Calculated properties

* Ca2ClFAt2 in P-4m2: r2SCAN+D3(BJ) (remark: doubtful: the cell and its end members may not have kept one structure) alloy formation enthalpy from the P4/nmm parent compounds CaFAt and CaClAt 98.76 meV atom⁻¹